Computed values

Task: estimate the r²SCAN result for In2O3 (Ia-3) with Sn on 3.12% of the In sites (9.5×10²⁰ cm⁻³) (periodic array of neutral dopants, site beside 6 O, at the undoped r2SCAN lattice, site symmetry -3, no spin-orbit coupling) (remark: not checked against measurements; another form is close in energy, and other methods may prefer it).
Answer: dopant scattering potential for electrons (rms matrix element times cell volume, between states 0.62 Å⁻¹ apart and 1.21 eV from the band edge) 47 eV Å³

Q: What does r2SCAN+rVV10 give for H dopant on the O site at the 180° (010) domain wall in orthorhombic Pca2_1 HfO2 (tetragonal order parameter of equal sign on both sides, polar layers in registry, charge q = +1, defect at (0.25, 0.25, 0.25) referred to the nonpolar parent cell, O site (CN 4), 53 Å² of wall per defect, wall moves by O shifting within its tetrahedral cation cage) (remark: not checked against measurements)?
A: The barrier for the same area of wall without the defect is 0.264 eV.

Task: estimate the binary-encounter-Bethe (BEB) theory on Hartree-Fock orbitals with an ωB97M-V threshold result for gaseous CH2=CMeCOOMe (name: methyl methacrylate) (remark: not checked against measurements).
Answer: electron energy at the peak of the ionization cross section 84 eV

Q: What does PBEsol ΔSCF on r2SCAN geometries give for Cl on C's site next to interstitial H in 4H-SiC (P63mc) (4H polytype, charge +2, on the C site with 4 Si at 1.89 Å, atom: C with 4 Si at 1.83 to 1.90 Å, 3.2 Å from the defect) (remark: such values missed their lab check)?
A: The core-level C 1s binding-energy shift (relative to the same site in the perfect crystal) is 0.98 eV and the core-level C 1s binding-energy shift (relative to the mean over C's sites in the perfect crystal) is 0.95 eV.

Task: estimate the ωB97M-V//ωB97X-D3(BJ) result for gaseous HfCl3(OAc) (name: (acetato)trichlorohafnium).
Answer: Cl 3p share of the orbital emptied by vertical ionization 99 % and root-mean-square radius of the orbital emptied by vertical ionization 2.3 Å

Task: estimate the rev-vdW-DF2//r2SCAN+rVV10 result for butyltrihydroxysilane adsorbed on clean TiN(100) (cell footprint 1.16 nm²) (remark: not checked against measurements).
Answer: molecular adsorption energy (negative if bound) -1.76 eV

Q: What does PBEsol on rescaled r2SCAN geometries give for an unsupported nanowire of diameter 0.55 nm with its axis along [100], made of trimolybdenum silicide (Mo3Si) (Pm-3n, #223) (8 atoms/cell, cell formula Mo6Si2)?
A: The density of states at the Fermi level is 0.745 states/(eV atom).

Q: What does GGA-PBEsol give for wurtzite ZnO with Mg on 16.7% of the cation sites ((0001) film at -1% biaxial strain, one quasi-random Zn40Mg8O48 cell, single domain) (remark: the same calculation in r2SCAN+rVV10 missed its lab check)?
A: The piezoelectric constant d33,f of a clamped film (along its normal) is 5.21 pm/V.